Calculations on the reaction Si-C + NH3 → Si-NH2 + H-C of one molecule with one Si-C bond in hydrogenated amorphous silicon carbide (SiC:H) with 42% H (modelled as Si40C44H60) (at one 1.88 Å bond picked as typical, with the attacked Si bonded to 4 C, and the leaving C to 2 H and 2 Si at angles of 107°, 108° and 111° to the bond) with PBE0-D3(BJ) on r2SCAN+rVV10 geometries (remark: the same calculation in r2SCAN+rVV10 missed its lab check on reaction energies; the glass is a bond-switching model) yield a ΔE_rxn (vs. free molecule + empty glass, negative = favourable) of 1.22 eV.

With r²SCAN, we obtain for Cu(Rh) in cubic metallic rhodium in Fm-3m a Cu Bader charge of 0.23 e, a local magnetic moment on Cu of 0.0 μ_B, a relaxation volume ΔV_rel of -1.5 Å³ and a closest Cu-Rh contact of 2.68 angstrom.